* NbSi₂(101̄2) slab with one C atom substituted at the Nb site 1.2 Å below its Si-terminated surface, C moves off-site on relaxation: rev-vdW-DF2 (remark: metastable, as the impurity lies over 1 eV lower away from the site) z(C) − z(top atoms of clean surface) -1.12 Å, off-site displacement of C 1.50 Å, closest carbon–silicon contact distance 1.96 Å, closest carbon–niobium contact distance 2.06 Å, net charge on carbon (Bader partitioning) -1.89 e, maximum relaxation distance of any host atom 0.85 Å
* Ni/Si-terminated NiSi(010) with one Si atom in the outermost plane replaced by C, crystal axes b, a, c in order of increasing length: rev-vdW-DF2 z(C) − z(top atoms of clean surface) -0.51 Å, off-site displacement of C 0.59 Å, closest carbon–nickel contact distance 1.88 Å, net charge on carbon (Bader partitioning) -0.64 e, maximum relaxation distance of any host atom 0.28 Å
* substitutional C at a top-layer Al site of the Al/Rh-terminated RhAl(110) surface, C moves off-site on relaxation: rev-vdW-DF2 z(C) − z(top atoms of clean surface) -0.04 Å, off-site displacement of C 1.19 Å, closest carbon–rhodium contact distance 1.92 Å, closest carbon–aluminum contact distance 2.12 Å, net charge on carbon (Bader partitioning) -0.75 e, maximum relaxation distance of any host atom 0.36 Å
* transition state of carbon in-diffusion at the silicon-terminated NiSi₂(111) surface, C coverage 2.0 atoms/nm², between the most stable surface site and the most stable subsurface site up to 2.58 Å deep: rev-vdW-DF2 z(C) − z(top atoms of clean surface) 0.02 Å, closest carbon–silicon contact distance 1.82 Å, closest carbon–nickel contact distance 1.98 Å, net charge on carbon (Bader partitioning) -1.76 e
* substitutional C at a site 1.4 Å below the Mo(100) surface, C moves off-site on relaxation: rev-vdW-DF2 (remark: metastable, as a structure with a displaced host atom lies lower) z(C) − z(top atoms of clean surface) 0.30 Å, off-site displacement of C 1.74 Å, closest carbon–molybdenum contact distance 2.06 Å, net charge on carbon (Bader partitioning) -1.21 e, maximum relaxation distance of any host atom 0.44 Å
* interstitial carbon just below the silicon-terminated (011) surface of IrSi, axes b < a < c, 1.3 C atoms/nm², most stable site up to 2.15 Å deep: rev-vdW-DF2 (remark: a whole plane shifted sideways, so it may depend on the slab's size) z(C) − z(top atoms of clean surface) -2.39 Å, closest carbon–iridium contact distance 1.93 Å, closest carbon–silicon contact distance 1.95 Å, net charge on carbon (Bader partitioning) -0.96 e
* transition state of carbon in-diffusion at the (110) surface of tantalum, C coverage 1.6 atoms/nm², between the most stable surface site and the most stable subsurface site up to 2.15 Å deep: rev-vdW-DF2 z(C) − z(top atoms of clean surface) -0.33 Å, closest carbon–tantalum contact distance 2.03 Å, net charge on carbon (Bader partitioning) -1.56 e
* C_Ni substitutional defect 4.4 Å beneath the Ni-terminated (100) surface of δ-Ni₂Si, C relaxes to an off-site position, axes chosen so that b < a < c: rev-vdW-DF2 z(C) − z(top atoms of clean surface) -2.83 Å, off-site displacement of C 1.75 Å, closest carbon–silicon contact distance 1.80 Å, closest carbon–nickel contact distance 1.84 Å, net charge on carbon (Bader partitioning) -1.25 e, maximum relaxation distance of any host atom 0.31 Å
* substitutional C at the Si site 2.6 Å below the Si-terminated (011) surface of MnP-type RhSi, crystal axes b, a, c in order of increasing length: rev-vdW-DF2 z(C) − z(top atoms of clean surface) -2.57 Å, off-site displacement of C 0.57 Å, closest carbon–rhodium contact distance 1.97 Å, net charge on carbon (Bader partitioning) -0.45 e, maximum relaxation distance of any host atom 0.92 Å
* C_Ti in C49-TiSi₂(021) (Si termination, site depth 1.3 Å), axes a < c < b, C relaxes off the site: rev-vdW-DF2 (remark: the real surface would probably be partly covered by its own adatoms) z(C) − z(top atoms of clean surface) 0.21 Å, off-site displacement of C 2.19 Å, closest carbon–silicon contact distance 1.77 Å, closest carbon–titanium contact distance 2.09 Å, net charge on carbon (Bader partitioning) -1.97 e, maximum relaxation distance of any host atom 0.24 Å
* transition state of carbon in-diffusion at the Co–Si-terminated CoSi₂(110) surface, 1.2 C/nm², most stable subsurface site at depth ≤ 2.15 Å ↔ most stable site at depth 2.15–4.3 Å: rev-vdW-DF2 z(C) − z(top atoms of clean surface) -1.08 Å, closest carbon–cobalt contact distance 1.88 Å, closest carbon–silicon contact distance 1.91 Å, net charge on carbon (Bader partitioning) -1.89 e
* Si/Ti-terminated TiSi(210) with one Si atom 5.0 Å below the surface replaced by C, axes b < c < a: rev-vdW-DF2 z(C) − z(top atoms of clean surface) -5.01 Å, off-site displacement of C 0.09 Å, closest carbon–silicon contact distance 2.28 Å, closest carbon–titanium contact distance 2.32 Å, net charge on carbon (Bader partitioning) -1.66 e, maximum relaxation distance of any host atom 0.24 Å